With r²SCAN+rVV10, we obtain for an antiparallel bilayer of CdI2-type ZnBr2 on HfSe2 sliding from AbC AcB to AbC BaC stacking (sites lettered from the bottom, anions in capitals, strained to a common lattice) (remark: not checked against measurements) a unit cell length a of 3.739 Å, a biaxial strain ε applied to the HfSe2 layer of -0.26 %, a biaxial strain of the CdI2-type ZnBr2 layer of 0.40 %, a change in electrostatic potential difference across the slab (vacuum above minus vacuum below) of -49.5 mV, a switchable 2D polarisation (half the magnitude of the change in vertical dipole per unit area) of 0.219 pC/m and an interlayer binding energy density in AbC AcB stacking of 14.65 meV Å⁻². Calculations on a parallel bilayer of Sb2Te3 sliding from AbCaB CaBcA to AbCaB AbCaB stacking (sites lettered from the bottom, anions in capitals) with optB86b-vdW (remark: not checked against measurements) yield a unit-cell parameter frozen at the single-layer value of 4.267 Å. Calculations on a bilayer of MoSSe (Se-Mo-S from the bottom) on MoSSe (S-Mo-Se from the bottom) sliding from AbA BcB to AbA CaC stacking (at +2% biaxial strain, sites lettered from the bottom, anions in capitals) with r²SCAN+rVV10 (remark: not checked against measurements) yield a lattice constant set equal to that of the correspondingly strained monolayer of 3.300 Å, an absolute electrostatic potential step across an isolated MoSSe layer on this lattice of 0.723 V, a change in electrostatic potential difference across the slab (vacuum above minus vacuum below) of 85.3 mV, a switchable 2D polarisation (half the magnitude of the change in vertical dipole per unit area) of 0.378 pC/m, a binding energy per area between adjacent layers of 20.64 meV Å⁻² and a barrier to relative in-plane translation of the layers of 14.63 meV per unit cell. With r²SCAN+rVV10, we obtain for an antiparallel bilayer of MgCl2 on PtS2 sliding from AbC AcB to AbC BaC stacking (sites lettered from the bottom, anions in capitals, strained to a common lattice) (remark: not checked against measurements) a unit cell length a of 3.554 Å, a biaxial strain ε applied to the PtS2 layer of 0.75 %, a biaxial strain ε applied to the MgCl2 layer of -1.63 %, a change in electrostatic potential difference across the slab (vacuum above minus vacuum below) of -42.6 mV, a switchable 2D polarisation (half the magnitude of the change in vertical dipole per unit area) of 0.189 pC/m and an interlayer binding energy density in AbC BaC stacking of 13.68 meV Å⁻². Calculations on a bilayer of GaSe-type GaInSe2 (Se-Ga-In-Se from the bottom) on SnSe2 sliding from AbC AbbA to AbC BccB stacking (sites lettered from the bottom, anions in capitals, strained to a common lattice) with r²SCAN+rVV10 (remark: not checked against measurements) yield a unit cell length a of 3.844 Å, a biaxial strain ε applied to the SnSe2 layer of 0.74 %, a biaxial strain of the GaSe-type GaInSe2 (Se-Ga-In-Se from the bottom) layer of -0.74 %, a magnitude of the electrostatic potential step across a lone GaSe-type GaInSe2 layer on this lattice of 0.282 V, a change in electrostatic potential difference across the slab (vacuum above minus vacuum below) of 16.0 mV and a switchable 2D polarisation (half the magnitude of the change in vertical dipole per unit area) of 0.071 pC/m. With LDA, we obtain for a 0°-aligned MgCl2-on-SnS2 heterobilayer shifting laterally from AbC AbC to AbC BcA registry (sites lettered from the bottom, anions in capitals, strained to a common lattice) (remark: not checked against measurements) a unit cell length a of 3.598 Å, a change in electrostatic potential difference across the slab (vacuum above minus vacuum below) of -31.6 mV, a switchable 2D polarisation (half the magnitude of the change in vertical dipole per unit area) of 0.140 pC/m, a sliding barrier out of AbC AbC stacking of 11.25 meV per unit cell, a sliding barrier normalized by interface area, out of AbC AbC stacking of 1.003 meV Å⁻² and an interlayer sliding barrier out of the AbC BcA stacking of 10.10 meV per unit cell. Calculations on 4-layer GaSe with AbbA CaaC AccA CbbC stacking (sites lettered from the bottom, anions in capitals) with LDA (remark: not checked against measurements) yield a unit-cell parameter frozen at the single-layer value of 3.706 Å, a ΔV (top vacuum − bottom vacuum) of 0.0 mV and a vertical 2D polarization (up is positive) of 0.000 pC/m. With optB86b-vdW, we obtain for a bilayer of H-WSTe (Te-W-S from the bottom) on H-WSTe (S-W-Te from the bottom) sliding from AbA BcB to AbA CaC stacking (sites lettered from the bottom, anions in capitals) (remark: not checked against measurements) a unit-cell parameter frozen at the single-layer value of 3.343 Å, a change in electrostatic potential difference across the slab (vacuum above minus vacuum below) of 35.1 mV, a switchable 2D polarisation (half the magnitude of the change in vertical dipole per unit area) of 0.156 pC/m, a 2D elastic stiffness c11 (single layer) of 121.4 N/m and a 2D elastic stiffness c12 (single layer) of 20.5 N/m. With LDA, we obtain for a bilayer of GaSe-type Ga2SeTe (Se-Ga-Ga-Te from the bottom) on SnSe2 sliding from AbC AbbA to AbC BccB stacking (sites lettered from the bottom, anions in capitals, strained to a common lattice) (remark: not checked against measurements) a unit cell length a of 3.819 Å. Calculations on a bilayer of GaSe-type GaInS2 (S-Ga-In-S from the bottom) on PtSe2 sliding from AbC AccA to AbC BaaB stacking (sites lettered from the bottom, anions in capitals, strained to a common lattice) with optB86b-vdW (remark: not checked against measurements) yield a unit cell length a of 3.717 Å, a change in electrostatic potential difference across the slab (vacuum above minus vacuum below) of -94.9 mV and a switchable 2D polarisation (half the magnitude of the change in vertical dipole per unit area) of 0.420 pC/m. Calculations on SnSSe over SnSe2 (S, Sn and Se planes from the bottom up) under AbC AcB-to-AbC BaC sliding (sites lettered from the bottom, anions in capitals, strained to a common lattice) with LDA (remark: not checked against measurements) yield a unit cell length a of 3.732 Å, a change in electrostatic potential difference across the slab (vacuum above minus vacuum below) of -108.3 mV, a switchable 2D polarisation (half the magnitude of the change in vertical dipole per unit area) of 0.479 pC/m, a sliding energy barrier per unit cell out of AbC BaC stacking of 33.23 meV per unit cell, a sliding energy barrier per unit area, starting from AbC BaC stacking of 2.755 meV Å⁻² and a sliding energy barrier per unit cell out of AbC AcB stacking of 23.95 meV per unit cell.